Formula; Case; Functional; Remark; Result
N occupying the oxygen site in underdense a-InGaZnO4 (ρ = 5.53 g cm⁻³); at an O site originally bonded to Ga at 1.86 Å, Zn at 1.96 Å, In at 2.11 Å; HISS; "a learned potential made the glass; not checked against measurements, and a related check on crystals missed; one site in one model"; "transition level (−1/+1) below E_c 1.24 eV; transition level (−1/+1) above E_v 2.33 eV"
low quartz (silicon(IV) oxide); fluorine at the oxygen position next to magnesium at the silicon position (F_O–Mg_Si), charge -1, atom: Mg with 3 O at 1.84 to 1.86 Å and 1 F at 2.04 Å, part of the defect; PBEsol ΔSCF on r2SCAN geometries; "such values missed their lab check, which had only other elements; the frozen core may make Mg's shifts 10 to 20% too large"; Mg 2p binding energy minus that of magnesium substituting for silicon in charge state -2 1.85 eV